Simulation summary

r2SCAN on HSE06 geometries run on monoclinic ZrO2 (P21/c), Ge on Zr's site next to Mg on Zr's site, charge -1, spin 1/2, about C1 symmetry, nucleus: Zr with 7 O at 2.04 to 2.29 Å, 6.69 Å from the atom with the most spin (remark: this charge is never the stable one; the isotropic part lacks core polarization; in a test radical the isotropic part was over 25% off the all-electron value) finished: axial hyperfine parameter b of ⁹¹Zr (defined by A∥ = a + 2b) = -0.29 MHz